Calculated properties

[ωB97M-V/SMD//B3LYP-D4] aqueous cleavage of the Ti-N bond of Ti(OOH)(OH)2-NHTi(OH)3 (a cluster model of titanium nitride in peroxide) by water, 3 further explicit waters, in pure water, hydrolysis (remark: this method missed its lab check; includes the metal's uptake of water; the metal may hold too few waters; forms with a further bridge, which can be much lower, were left out): electronic energy of the transition state relative to the separated reactants (Ti-N breaks and H transfer) = -52.2 kJ/mol, electronic energy of the post-reactive complex measured from the reactants at infinite separation = -163.3 kJ mol⁻¹